At the scalar-relativistic Hartree-Fock level, a free pair of neutral argon and nickel atoms (lowest electronic state found, head-on collision, by centre-of-mass energy) (remark: not checked against measurements) shows a r_min(E = 1 eV) of 2.441 Å, a r_min(E = 3 eV) of 1.950 Å, a r_min(E = 10 eV) of 1.536 Å, a r_min(E = 30 eV) of 1.219 Å, a r_min(E = 100 eV) of 0.912 Å and a r_min(E = 300 eV) of 0.695 Å. According to scalar-relativistic ωB97M-V, an isolated pair of neutral Li and Si atoms (lowest electronic state found, head-on collision, by centre-of-mass energy) (remark: not checked against measurements) has a r_min(E = 1 eV) of 1.632 Å, a r_min(E = 3 eV) of 1.481 Å, a r_min(E = 10 eV) of 1.140 Å, a r_min(E = 30 eV) of 0.835 Å, a r_min(E = 100 eV) of 0.581 Å and a r_min(E = 300 eV) of 0.3859 Å. At the scalar-relativistic CCSD(T) level, a free pair of neutral bromine and platinum atoms (lowest electronic state found, head-on collision, by centre-of-mass energy) (remark: not checked against measurements) shows a r_min(E = 300 eV) of 0.936 Å, a r_min(E = 1000 eV) of 0.693 Å and a r_min(E = 3000 eV) of 0.510 Å. According to scalar-relativistic MP2, an isolated pair of neutral Be and Lu atoms (lowest electronic state found, head-on collision, by centre-of-mass energy) (remark: not checked against measurements; less sure, as one determinant describes the pair poorly) has a r_min(E = 3 eV) of 1.737 Å and a r_min(E = 10 eV) of 1.354 Å.